{"formula": "pristine p(2×2)-reconstructed Si(100) with buckled dimers", "case": "Cl atom (in Cl2OW; bonded to W; one of 2 alike) of reacted WOCl4 (split into Cl2OW (on Si) and 2 × Cl (on Si)), surface coverage 0.85 nm⁻²", "xc": "HSE06 ΔSCF on r2SCAN+rVV10 geometries", "remark": "its lab check passed, but had no case like this; other products may be lower; less sure, as electrons probably drifted into a level that the hole pulls down", "Cl 2p3/2 XPS binding energy referred to the vacuum level of the surface before adsorption and calibrated to a single measured peak [eV]": 204.34}